the product complex (PC) of Hf(CH3CH2NCH3)4(g) + SiH3OH(g) → Hf(CH3CH2NCH3)3(OSiH3)(g) + CH3CH2NHCH3(g) (singlet; second reactant: a molecular model of a lone silanol, in its smallest model; surface modeled: silica) was studied in ωB97X-D3(BJ), where its H-N distance (bond that the reaction forms) equals 1.02 Å and its H-N Mayer bond order (bond that the reaction forms) equals 0.94.
the reactant complex of the gas-phase reaction Hf(N(CH3)2)3Cp + cyclo[NHSiH2NHSiH2] → Hf(cyclo[NSiH2NHSiH2])(N(CH3)2)2Cp + HN(CH3)2 (singlet; second reactant: a molecular model of a silazane ring of two Si; surface modeled: silicon nitride) was studied in ωB97X-D3(BJ), where its H-N distance (bond that the reaction forms) equals 2.60 Å and its H-N Mayer bond order (bond that the reaction forms) equals 0.00.